Computed values

interstitial hydrogen in amorphous indium gallium zinc oxide (In:Ga:Zn = 3:1:2), 168-atom model no. 7
functional: DD-PBE0 + transition-state theory with r²SCAN prefactors
remark: a learned potential made the glass; the activation energy is too high, to judge by measurements
activation energy of the defect's diffusivity (charge +1, 100 to 400 °C): 1.39 eV
log10 of the diffusivity's Arrhenius prefactor in cm²/s (charge +1, 100 to 400 °C): -0.5

interstitial hydrogen in amorphous indium gallium zinc oxide (In:Ga:Zn = 2:2:1), 168-atom model no. 6
functional: HSE06 + transition-state theory with r²SCAN prefactors
remark: a learned potential made the glass; the activation energy is too high, to judge by measurements; corrected for the glass's own relaxation
activation energy of the defect's diffusivity (charge +1, 100 to 400 °C): 1.28 eV
log10 of the diffusivity's Arrhenius prefactor in cm²/s (charge +1, 100 to 400 °C): -1.3

O vacancy in amorphous In–Zn–O with a cation ratio In:Zn of 1:3, 153-atom model no. 4
functional: HSE06 (relaxed in HSE06) + transition-state theory with r²SCAN prefactors
remark: a learned potential made the glass; not checked against measurements
activation energy of the defect's diffusivity (charge +2, 100 to 400 °C): 1.10 eV
log10 of the diffusivity's Arrhenius prefactor in cm²/s (charge +2, 100 to 400 °C): -3.0

V_O in low-density a-InGaZnO$_{4}$ (4.75 g/cm³), 168-atom model no. 6
functional: HSE06 + transition-state theory with r²SCAN prefactors
remark: a learned potential made the glass; not checked against measurements
activation energy of the defect's diffusivity (charge +2, 100 to 400 °C): 1.81 eV
log10 of the diffusivity's Arrhenius prefactor in cm²/s (charge +2, 100 to 400 °C): -0.1

interstitial hydrogen in amorphous indium gallium zinc oxide (In:Ga:Zn = 10:1:1), 177-atom model no. 5
functional: HSE06 + transition-state theory with r²SCAN prefactors
remark: a learned potential made the glass; the activation energy is too high, to judge by measurements
activation energy of the defect's diffusivity (charge +1, 100 to 400 °C): 1.33 eV
log10 of the diffusivity's Arrhenius prefactor in cm²/s (charge +1, 100 to 400 °C): -1.2

an O vacancy in amorphous Ga-Zn oxide (Ga:Zn = 1:2), 156-atom sample no. 5
functional: HSE06 (relaxed in HSE06) + transition-state theory with r²SCAN prefactors
remark: a learned potential made the glass; not checked against measurements
activation energy of the defect's diffusivity (charge +2, 100 to 400 °C): 1.62 eV
log10 of the diffusivity's Arrhenius prefactor in cm²/s (charge +2, 100 to 400 °C): 0.4

interstitial hydrogen in amorphous indium gallium zinc oxide (In:Ga:Zn = 3:2:1), 174-atom model no. 1
functional: r²SCAN + transition-state theory
remark: a learned potential made the glass; the activation energy is too high, to judge by measurements
activation energy of the defect's diffusivity (charge +1, 100 to 400 °C): 1.19 eV
log10 of the diffusivity's Arrhenius prefactor in cm²/s (charge +1, 100 to 400 °C): -1.1

interstitial hydrogen in amorphous indium gallium zinc oxide (In:Ga:Zn = 2:3:1), 174-atom model no. 1
functional: HISS + transition-state theory with r²SCAN prefactors
remark: a learned potential made the glass; the activation energy is too high, to judge by measurements
activation energy of the defect's diffusivity (charge +1, 100 to 400 °C): 1.34 eV
log10 of the diffusivity's Arrhenius prefactor in cm²/s (charge +1, 100 to 400 °C): -0.7

O vacancy in amorphous Ga–Zn–O with a cation ratio Ga:Zn of 1:1, 162-atom model no. 3
functional: DD-PBE0 + transition-state theory with r²SCAN prefactors
remark: a learned potential made the glass; not checked against measurements
activation energy of the defect's diffusivity (charge +2, 100 to 400 °C): 1.66 eV
log10 of the diffusivity's Arrhenius prefactor in cm²/s (charge +2, 100 to 400 °C): 0.2

amorphous indium zinc oxide (In:Zn = 5:1 in atomic ratio) with interstitial hydrogen, mean of the samples
functional: DD-PBE0 + transition-state theory with r²SCAN prefactors
remark: a learned potential made the glass; the activation energy is too high, to judge by measurements
activation energy of the defect's diffusivity (charge +1, 100 to 400 °C): 1.17 eV

interstitial H in amorphous In-Ga oxide (In:Ga = 2:1), 180-atom sample no. 7
functional: HISS + transition-state theory with r²SCAN prefactors
remark: a learned potential made the glass; the activation energy is too high, to judge by measurements
activation energy of the defect's diffusivity (charge +1, 100 to 400 °C): 1.68 eV
log10 of the diffusivity's Arrhenius prefactor in cm²/s (charge +1, 100 to 400 °C): -0.2

interstitial hydrogen in amorphous indium gallium zinc oxide (In:Ga:Zn = 2:1:3), 162-atom model no. 1
functional: HISS + transition-state theory with r²SCAN prefactors
remark: a learned potential made the glass; the activation energy is too high, to judge by measurements
activation energy of the defect's diffusivity (charge +1, 100 to 400 °C): 1.48 eV
log10 of the diffusivity's Arrhenius prefactor in cm²/s (charge +1, 100 to 400 °C): -1.3

amorphous gallium zinc oxide (Ga:Zn = 2:1 in atomic ratio) with interstitial hydrogen, mean of the samples
functional: HISS + transition-state theory with r²SCAN prefactors
remark: a learned potential made the glass; the activation energy is too high, to judge by measurements
activation energy of the defect's diffusivity (charge +1, 100 to 400 °C): 1.37 eV

O vacancy in amorphous In–Ga–O with a cation ratio In:Ga of 1:1, 180-atom model no. 4
functional: HSE06 (relaxed in HSE06) + transition-state theory with r²SCAN prefactors
remark: a learned potential made the glass; not checked against measurements; corrected for the glass's own relaxation
activation energy of the defect's diffusivity (charge +2, 100 to 400 °C): 1.57 eV
log10 of the diffusivity's Arrhenius prefactor in cm²/s (charge +2, 100 to 400 °C): -1.1

interstitial hydrogen in amorphous indium gallium zinc oxide (In:Ga:Zn = 3:1:1), 168-atom model no. 3
functional: HSE06 + transition-state theory with r²SCAN prefactors
remark: a learned potential made the glass; the activation energy is too high, to judge by measurements; corrected for the glass's own relaxation
activation energy of the defect's diffusivity (charge +1, 100 to 400 °C): 1.20 eV
log10 of the diffusivity's Arrhenius prefactor in cm²/s (charge +1, 100 to 400 °C): -1.2

interstitial hydrogen in amorphous indium gallium zinc oxide (In:Ga:Zn = 1:1:2), 162-atom model no. 2
functional: HISS + transition-state theory with r²SCAN prefactors
remark: a learned potential made the glass; the activation energy is too high, to judge by measurements
activation energy of the defect's diffusivity (charge +1, 100 to 400 °C): 1.18 eV
log10 of the diffusivity's Arrhenius prefactor in cm²/s (charge +1, 100 to 400 °C): -2.3